Task: estimate the r2SCAN result for Cd3Hg3SeTe5 (Pmm2).
Answer: calculated gap between the highest occupied and lowest unoccupied levels 0.197 eV

Q: What does HSEsol give for a film with its surfaces parallel to the (110) planes of GaZn2Y3 (roughly 8 Å in thickness, outermost Ga sites occupied by Al)?
A: The vacuum work function is 3.79 eV.

Q: What does r2SCAN give for a Cu atom occupying a Ni lattice site (site 2 of 3) in SnGa3Ni4Sr2 (C222, #21) (site fraction 1/12)?
A: The energy of substitution is 0.19 eV.

Task: estimate the PBEsol result for a Ge atom occupying an O lattice site (4-fold site) in orthorhombic TiYO3 (site fraction 1/24).
Answer: energy of substitution 7.79 eV

Task: estimate the LDA result for Ir4CuAuZn6 (C2/m).
Answer: average DOS within approximately ±0.4 eV of the Fermi level 0.257 states/eV per atom

Task: estimate the r2SCAN+rVV10 result for a Mn atom occupying a Mo lattice site in D019 Co3Mo (site fraction 1/6) (remark: doubtful: it includes the strain energy of another functional's geometry).
Answer: energy of substitution 0.19 eV

Task: estimate the PBEsol+DMFT result for Ni2LaMgSi2 (P-3m1, #164).
Answer: largest paramagnetic-state d-shell local moment at long times 0.046 μ_B, largest instantaneous d-shell moment m_inst 0.958 μ_B and m*/m_band 1.122

Q: What does AM05 give for KScSeTe (R3m)?
A: The hole effective mass mh* harmonically averaged over directions is 0.319 m0.

Q: What does rVV10 give for a freestanding sheet of ZrHf2S4Te2 (C2/m, #12) (N = 2 layers)?
A: The vacuum work function is 5.15 eV.

Task: estimate the r2SCAN result for TiSi2C3 (P3m1, #156).
Answer: calculated direct band gap 1.503 eV

Task: estimate the BEEF-vdW result for Ga3Re(100) (P4_2/mnm, #136) (16.2 Å slab).
Answer: vacuum work function 4.50 eV

Q: What does HSE06 give for Sn3PtNb12 (Pmmm, #47)?
A: The average DOS within approximately ±0.4 eV of the Fermi level is 0.794 states/eV per atom.

Task: estimate the PBEsol result for In2S5 (Cc, #9).
Answer: calculated widest band gap in the vicinity of the Fermi level 1.046 eV and calculated gap between the highest occupied and lowest unoccupied levels 1.046 eV

Task: estimate the HSE06 result for a S atom occupying an O lattice site (next to 3 Lu) in ScLuLa2O6 (P-6m2, #187) (site fraction 1/24).
Answer: calculated widest band gap in the vicinity of the Fermi level 4.008 eV and calculated gap between the highest occupied and lowest unoccupied levels 4.008 eV

Q: What does HISS give for a Ta atom occupying a Nb lattice site (next to 2 Mo, 4 Nb and 2 W) in Mo4WNb2 (Fmm2, #42) (dopant: Ta, 25%)?
A: The average DOS within approximately ±0.4 eV of the Fermi level is 0.436 states/eV per atom.

Task: estimate the r2SCAN result for Sr2Ni2SnSi3 (Cm).
Answer: longitudinal sound speed in the polycrystalline material 5.217 km/s, polycrystalline transverse sound velocity 2.965 km/s and Debye temperature from elastic wave velocities 363.1 K

Task: estimate the PET-OMAD-S (machine-learned potential) result for a Mg atom occupying an In lattice site (site 3 of 3) in GaIn4Ag3Ba2 (C222, #21) (site fraction 1/12).
Answer: energy of substitution 0.45 eV

Q: What does SG4 give for a S atom occupying a Sb lattice site in Ga5PAs3Sb (Cm, #8) (site fraction 1/5) (remark: doubtful: it includes the strain energy of another functional's geometry)?
A: The energy of substitution is -0.48 eV.

Task: estimate the LDA result for CuSiP2 (I-42d, #122).
Answer: average volume per atom 17.2 Å3/atom

Task: estimate the MEAM (force field) result for PdV4 (Fmmm, #69).
Answer: GH 49.18 GPa, modulus of elasticity (Hill average) 134.6 GPa, νH 0.368, longitudinal sound speed in the polycrystalline material 5.680 km/s, polycrystalline transverse sound velocity 2.596 km/s and Debye temperature from elastic wave velocities 360.5 K

Q: What does HSE06 give for an Ag atom occupying a Mg lattice site (next to 9 In and 3 Mg) in In3Mg4 (P6_3/m, #176) (site fraction 1/16)?
A: The average DOS within approximately ±0.4 eV of the Fermi level is 0.354 states/eV per atom.

Task: estimate the r2SCAN+rVV10 result for a Fe atom occupying a Cu lattice site in chalcopyrite copper indium diselenide (dopant: Fe, 12.5%).
Answer: total spin magnetic moment of the cell 3.074 μ_B and max. atomic spin moment ms 2.905 μ_B

Task: estimate the r2SCAN result for CaMg3Nb2N6 (P1).
Answer: electron band mass 0.65 m0

Q: What does LDA give for a neutral Pt-on-Al antisite in Al4PtSi (P4/mmm, #123) (supercell size: 24 atoms)?
A: The average DOS within approximately ±0.4 eV of the Fermi level is 0.312 states/eV per atom.

Task: estimate the AM05 result for a neutral Ni-on-Mg antisite (next to 10 Mg, 1 Ni and 1 Sn) in Mg14NiSn (P-6m2) (32-atom cell, from the pure elements) (remark: doubtful: it includes the strain energy of another functional's geometry).
Answer: ΔEf 0.43 eV

Task: estimate the r2SCAN+rVV10+SOC result for the neutral Pb vacancy (site 3 of 4) in Pb8S4Se3Te (P-1, #2) (pure-element reservoirs, 32-atom supercell) (remark: doubtful: it includes the strain energy of another functional's geometry).
Answer: ΔEf 2.38 eV

Task: estimate the PET-OMat-S (machine-learned potential) result for the neutral Y vacancy (14-fold site) in Cu2AgY5 (I4/mcm, #140) (pure-element reservoirs, 32-atom supercell).
Answer: ΔEf 0.99 eV

Task: estimate the PET-OMat-S (machine-learned potential) result for InRu4Hf5 (P4/mmm, #123) (remark: without LO-TO splitting).
Answer: maximum zone-center phonon frequency (no LO-TO splitting) 205 cm⁻¹

Task: estimate the HSE06 result for CoNiB (Fdd2) (remark: doubtful: it includes the strain energy of another functional's geometry).
Answer: formation energy from the elements 0.06 eV per atom

Task: estimate the r2SCAN+D3(BJ) result for a neutral Br interstitial in cesium magnesium bromide (CsMgBr3) (P6_3/mmc, #194) (supercell size: 30 atoms).
Answer: total spin magnetic moment of the cell 1 μ_B and max. atomic spin moment ms 0.333 μ_B

Q: What does HSE06 give for the (110) surface of FePd2Cu (P4/mmm) (5.8 Å film)?
A: The calculated bandgap is 0.00 eV.

Q: What does PBEsol give for AlAg3La (I4mm, #107)?
A: The average volume per atom is 21.1 Å3/atom.